DFT results

At the r²SCAN level, BeSiP2 (space group Pna2_1, No. 33) shows an εs of 9.8.

According to r²SCAN, TlPb2InSe4 (thallium lead indium selenide) (space group C2/m, No. 12) has an εs of 40.8.

At the r2SCANh level, hafnium titanate (space group P-1, No. 2) shows an εs of 23.7. When HfTiO4 (Pbcn) is measured, the static permittivity is 33.3 (ceramic, quenched (high) form).

At the r2SCAN+U, with HSE06's ε∞ level, FeSbO4 (space group I41md) shows an εs of 14.9.

At the HSE06+D3 level, Al2SiTe (space group I-42d, No. 122) shows an εs of 11.4.

According to r2SCANh, BaPbTi2O6 (space group Amm2) has an εs of 132.5.

At the r2SCAN+U, with HSE06's ε∞ level, monoclinic wolframite-type CuWO4 (space group P2/c) shows an εs of 15.0.

At the r2SCAN+U, with PBEsol+U's ε∞ level, FeRh3O6 (iron rhodium oxide) (space group R3, No. 146) shows an εs of 23.1.